DFT results

- wurtzite GaN with Mg on 12.5% of the cation sites and Ti on 12.5% of the cation sites, stress-free, one quasi-random Ga36Mg6Ti6N48 cell, lowest unconstrained path found for polarization reversal in 48 formula units: LDA (remark: not checked against measurements) polarization reversal barrier 85.8 meV per formula unit
- wurtzite ZnO with Mg on 16.7% of the cation sites, (0001) film at -2% biaxial strain, one quasi-random Zn40Mg8O48 cell, lowest unconstrained path found for polarization reversal in 48 formula units: r2SCAN+rVV10 (remark: not checked against measurements) polarization reversal barrier 71.9 meV per formula unit